DFT results

Crystal & Symmetry & Method & Formation energy [eV per atom] \\
\hline
Al2Ni9Ta & P4/mmm, no. 123 & GGA-PBE & -0.4 \\
MoTiS2Se2 & P3m1, no. 156 & DFT-LDA & -1.0 \\
Heusler SnCuNi2 & - & GGA-PBEsol & -0.2 \\
ReMg3H7 & P6_3/mmc, no. 194 & PET-OMAD-S+D3(BJ) (machine-learned potential) & -0.3 \\